Simulation summary

* YTl2BiS4 (space group P2/m, #10): PBEsol computed largest energy gap near the Fermi level 0.571 eV, computed gap between the highest occupied and lowest unoccupied levels 0.571 eV
* Ag2CdSiS3Se (space group Cm, #8), Sb-for-Se substitution, 1 in 4: LDA (remark: doubtful) computed largest energy gap near the Fermi level 0.267 eV
* SrAsH (space group P21/m), Si substituting for As, 1 in 16: HSE06 (remark: doubtful) computed largest energy gap near the Fermi level 0.553 eV
* In2Al5Sb7 (space group I-4m2, #119), Cd-for-Al substitution (site 3 of 3), 1 in 10: r2SCAN computed largest energy gap near the Fermi level 1.114 eV, computed gap between the highest occupied and lowest unoccupied levels 0.000 eV
* CsSiTe3 (space group Cc): r2SCAN computed largest energy gap near the Fermi level 1.551 eV, computed gap between the highest occupied and lowest unoccupied levels 1.551 eV
* LiNbO3-type ZnGeO3 (space group R3c): RS-DDH computed largest energy gap near the Fermi level 3.967 eV, computed gap between the highest occupied and lowest unoccupied levels 3.967 eV
* Sc13Ag13S2O24 (space group R-3), middle pair: RS-DDH computed largest energy gap near the Fermi level 3.445 eV, computed gap between the highest occupied and lowest unoccupied levels 3.445 eV
* LiNbO3-type MgTiO3 (space group R3c, #161), Te-for-Mg substitution, 1 in 8: HSE06 computed largest energy gap near the Fermi level 2.417 eV, computed gap between the highest occupied and lowest unoccupied levels 0.052 eV, net magnetic moment of the simulation cell (spin only) 2 μB, largest single-site spin moment (m_max) 0.432 μB; vs observed: undoped MgTiO3 (geikielite, R-3): band gap 3.7 eV
* Cs2SeF4Cl2 (space group I4/m, #87), O-for-Cl substitution, 1 in 8: HSE06 computed largest energy gap near the Fermi level 2.156 eV, computed gap between the highest occupied and lowest unoccupied levels 1.743 eV, net magnetic moment of the simulation cell (spin only) 1 μB, largest single-site spin moment (m_max) 0.311 μB
* Pb2CoTeO6 (space group C2/m, #12), neutral Pb-site vacancy, 30-atom cell: B1WC (remark: doubtful) computed largest energy gap near the Fermi level 0.823 eV
* KCdBiCl6 (space group P312, #149), neutral Cl self-interstitial, 27-atom cell: HSE06 computed largest energy gap near the Fermi level 2.460 eV, computed gap between the highest occupied and lowest unoccupied levels 2.390 eV, net magnetic moment of the simulation cell (spin only) 1 μB, largest single-site spin moment (m_max) 0.489 μB
* MgMnIn4S8 (space group R3m, #160), Cl-for-S substitution (next to 3 In and 1 Mg), 1 in 16: HISS (remark: not the ground state; doubtful: the moment doesn't fit the electron count, so bands are partly filled on this k-mesh) computed largest energy gap near the Fermi level 1.505 eV, computed gap between the highest occupied and lowest unoccupied levels 0.000 eV, net magnetic moment of the simulation cell (spin only) 10 μB, largest single-site spin moment (m_max) 4.612 μB